First-principles data

BEEF-vdW run on ZrIrCoAl (No. 216) (remark: without LO-TO splitting) finished: highest optical phonon frequency at Γ = 275 cm⁻¹
PBEsol run on V5Pd (No. 65), at 3 GPa finished: N(E) within ~0.2 eV of E_F = 0.881 states/eV per atom
MACE-MPA-0 (machine-learned potential) run on MgNiO2 (No. 141), -1% biaxial strain in the (001) plane (remark: not the ground state) finished: min. optical phonon freq. at Γ (imag. as negative) = 173.1 cm⁻¹
PET-OMAD-S (machine-learned potential) run on GaPS2TeSe (No. 1) finished: bulk elastic modulus = 22 GPa